zinc-blende gallium(III) phosphide [F-43m], chlorine on the phosphorus site, charge 0, atom: Cl with 4 Ga at 2.37 to 2.90 Å, part of the defect by HSE06 ΔSCF on r2SCAN geometries (remark: such values missed their lab check, which had only other elements; one k-point can split like atoms by about 0.3 eV) => Cl 2p core-level shift with respect to Cl_P in the +2 charge state -1.27 eV